a Si vacancy near the interface between SiO₂ and relaxed Si₀.₇₅Ge₀.₂₅(001) (7.9 Å deep in Si₀.₇₅Ge₀.₂₅ from interface 1, site coordinated by 1 Ge and 3 Si) was studied in r2SCAN (remark: one site in one model; the defect moves or rebonds away from this site; the same calculation in HSE06 missed its lab check), where its thermodynamic charge transition level ε(0/-1) referenced to the Si₀.₇₅Ge₀.₂₅ valence band maximum equals 0.24 eV and its thermodynamic charge transition level ε(-1/-2) referenced to the Si₀.₇₅Ge₀.₂₅ valence band maximum equals 0.52 eV.